{"formula": "Ti3TaO", "sg": "Pm-3m", "case": "(111) surface", "xc": "r2SCAN", "surface energy γ [J/m2]": 2.44}
{"formula": "Os1 Re1 Si2 Zr3", "sg": "I41md, tetragonal", "case": "(110) slab", "xc": "r2SCAN", "surface energy γ [J/m2]": 1.56}
{"formula": "Ga1 Ir6 Ta1", "sg": "Fm-3m, cubic", "case": "(211) slab", "xc": "r2SCAN", "surface energy γ [J/m2]": 2.80}
{"formula": "palmierite-type Ba3Nb2O8", "sg": "R-3m", "case": "(0001) surface", "xc": "r2SCAN", "surface energy γ [J/m2]": 0.71}
{"formula": "C6 Ga6 Lu4 Mo3 Nb5", "sg": "Cm, monoclinic", "case": "(001) slab", "xc": "PBEsol", "surface energy γ [J/m2]": 1.98}
{"formula": "Er2 Ir1 Ru1", "sg": "Fm-3m, cubic", "case": "(110) slab", "xc": "r2SCAN", "surface energy γ [J/m2]": 1.88}
{"formula": "Cd1 Hg3 O16 Pb1 Sn3 Zn4", "sg": "P2, monoclinic", "case": "(010) slab", "xc": "r2SCAN", "surface energy γ [J/m2]": 0.67}
{"formula": "T2-Ta5SiB2", "sg": "I4/mcm", "case": "(213) surface", "xc": "r2SCAN", "surface energy γ [J/m2]": 3.19}
{"formula": "B3 Be8 Li3 O16 Zn2", "sg": "P-4, tetragonal", "case": "(110) slab", "xc": "r2SCAN", "surface energy γ [J/m2]": 1.15}
{"formula": "Ta2N3F", "sg": "P21", "case": "(10-1) surface", "xc": "r2SCAN", "surface energy γ [J/m2]": 1.05}
{"formula": "Be2 Hf1 Ni4 Si2", "sg": "P4/mmm, tetragonal", "case": "(001) slab, nonmagnetic calculation", "xc": "r2SCAN", "surface energy γ [J/m2]": 2.19}
{"formula": "Mg2 P2 Pd5", "sg": "P4/mmm, tetragonal", "case": "(102) slab", "xc": "PBEsol", "surface energy γ [J/m2]": 1.39}
{"formula": "Ga6 Ge1 P8 Zn1", "sg": "P-42m, tetragonal", "case": "(102) slab", "xc": "r2SCAN", "surface energy γ [J/m2]": 0.93}
{"formula": "Mg1 O1 Zr3", "sg": "Pm-3m, cubic", "case": "(221) slab", "xc": "r2SCAN", "surface energy γ [J/m2]": 1.64}
{"formula": "Zr3P", "sg": "I-4", "case": "(312) surface", "xc": "r2SCAN", "surface energy γ [J/m2]": 1.92}
{"formula": "La1 O6 Sc1 Si1 Sr1", "sg": "F-43m, cubic", "case": "(110) slab", "xc": "r2SCAN", "surface energy γ [J/m2]": 1.72}
{"formula": "ordered Hg0.25Cd0.5Zn0.25S", "sg": "Pmn21, orthorhombic", "case": "(100) slab", "xc": "r2SCAN", "surface energy γ [J/m2]": 0.38}
{"formula": "Ni6 Si1 Ti1", "sg": "Fm-3m, cubic", "case": "(110) slab, nonmagnetic calculation", "xc": "r2SCAN", "surface energy γ [J/m2]": 2.57}
{"formula": "ordered Hf0.875Zr0.125O2", "sg": "I-4m2, tetragonal", "case": "(001) slab", "xc": "r2SCAN", "surface energy γ [J/m2]": 1.40}
{"formula": "Er1 Ir2 Pt1", "sg": "P4/mmm, tetragonal", "case": "(111) slab", "xc": "PBEsol", "surface energy γ [J/m2]": 2.06}
{"formula": "Hf2 N3 Ta4", "sg": "P42/mnm, tetragonal", "case": "(111) slab", "xc": "r2SCAN", "surface energy γ [J/m2]": 2.64}
{"formula": "Ni1 Te4 Ti2", "sg": "C2/m, monoclinic", "case": "(001) slab", "xc": "r2SCAN", "surface energy γ [J/m2]": 0.21}
{"formula": "Ga1 Ir1 Ti6", "sg": "Pm-3, cubic", "case": "(211) slab", "xc": "PBEsol", "surface energy γ [J/m2]": 2.16}
{"formula": "Be2 Ni2 Ru1 Tm1", "sg": "Cmmm, orthorhombic", "case": "(010) slab, nonmagnetic calculation", "xc": "LDA", "surface energy γ [J/m2]": 2.49}